compound	symmetry	case	functional	WF [eV]	observed
beta-brass (ZnCu)	No. 221	(110) facet, film thickness 4.2 Å	DFT (LDA)	4.71	-
C54 TiGe2(100) slab	No. 70	film thickness 6.2 Å	DFT-PBEsol	4.08	-
HfZrSe4	R-3m	(11-20) surface, 7.4 Å film	rev-vdW-DF2	5.03	-
indium lead telluride (InPb4Te5)	No. 139	(110) facet, film thickness 6.4 Å	DFT-PBEsol	4.33	-
BeTiB	P-6m2	(11-20) surface, 9.8 Å film	DFT-PBE	4.28	-
ZrSeTe	-	Bi substituting for Te in a sheet, under -2% of biaxial strain in its plane, 25% Bi	DFT-PBEsol	4.96	-
CaF2-type CoSi2(110) slab	-	film thickness 3.8 Å	DFT-PBE	4.70	CoSi2 (Fm-3m): work function 4.4 eV (approximate mid-value of reported values)
gallium aluminum nitride (GaAl4N5)	No. 12	(100) facet, film thickness 12.6 Å	DFT-PBE	5.09	-